Formula, System, Theory, Result
bare Ru(0001) surface, "reaction Hf(OtBu)4 → C16H35HfO4* + H* (by C-H scission; Hf(OtBu)4 = tetrakis(tert-butoxo)hafnium) at a full inhibitor layer of trimethoxy(propyl)silane (bound by Si(nPr)(OMe)3 → SiC6H15O3* + ½ H2; 1.9 per nm²), less one molecule per cell,, 1.57 nm² cell", r²SCAN+rVV10, "d_TS(C–H), reacting atoms 1.56 Å; d_TS(H–Ru), reacting atoms 1.70 Å; d_TS(C–Ru), reacting atoms 2.30 Å"
bare W(110) surface, "reaction Hf(NMe2)4 → C8H23HfN4* + H* (by C-H scission; Hf(NMe2)4 = tetrakis(dimethylamido)hafnium) at a full inhibitor layer of N,N-dimethylaniline (bound by PhNMe2 → C8H10N* + ½ H2; 2.0 per nm²), 1.48 nm² cell", r²SCAN+rVV10, "d_TS(C–H), reacting atoms 1.67 Å; d_TS(H–W), reacting atoms 1.93 Å; d_TS(C–W), reacting atoms 3.49 Å"